First-principles data

We ran PBE+D3(BJ) on LuNbP2I2 (Pm) (+1.5% biaxial strain in the (100) plane) and found that its d_max from I to its first coordination shell is 3.127 Å and its out-of-plane strain normal to (100) is -0.637 %.
We ran DFT (PBE) on ordered CsPbCl1.5I1.5 (Pmm2) (at 1.5 GPa) and found that its d_max from I to its first coordination shell is 3.193 Å and its (V − V0)/V0 is -7.536 %.
When ordered Zr0.5Ti0.5NI (Pmm2) is calculated with PBE+D3(BJ), the d_max from I to its first coordination shell is 3.130 Å.
When CsGeI2Br (Pmmm) (+1.6% biaxial strain in the (001) plane) is calculated with DFT (PBEsol), the d_max from I to its first coordination shell is 3.002 Å and the out-of-plane strain normal to (001) is -0.950 %.
When indium(I) iodide (Cmcm) (-0.8% uniaxial strain along [010]) is calculated with DFT (r2SCAN), the d_max from I to its first coordination shell is 3.478 Å and the average Poisson strain is 0.142 %.
We ran PBE+D3(BJ) on BiCuBr2I2 (P2/m) (at 6 GPa) and found that its d_max from I to its first coordination shell is 2.989 Å and its (V − V0)/V0 is -15.98 %.
We ran DFT (PBE) on Ni2PI (Cm) (+2.4% biaxial strain in the (001) plane) and found that its d_max from I to its first coordination shell is 2.534 Å and its out-of-plane strain normal to (001) is -2.211 %.
We ran r²SCAN+D3(BJ) on β-BiI (C2/m) (+0.5% uniaxial strain along [100]) and found that its d_max from I to its first coordination shell is 3.124 Å.
When SrCaPI (Pmm2) (at 4.5 GPa) is calculated with DFT (PBEsol), the d_max from I to its first coordination shell is 3.171 Å and the (V − V0)/V0 is -13.74 %.
When calcium iodide (Pnnm) (+0.8% uniaxial strain along [010]) is calculated with DFT (PBEsol), the d_max from I to its first coordination shell is 3.131 Å and the average Poisson strain is -0.326 %.
When antimony selenoiodide (Pnma) (+0.5% uniaxial strain along [100]) is calculated with PBE+D3(BJ), the d_max from I to its first coordination shell is 3.151 Å and the average Poisson strain is -0.123 %.
When La3Cs3Si2I4 (Cc) (+1% biaxial strain in the (001) plane) is calculated with DFT (PBE), the d_max from I to its first coordination shell is 3.846 Å and the out-of-plane strain normal to (001) is -0.863 %.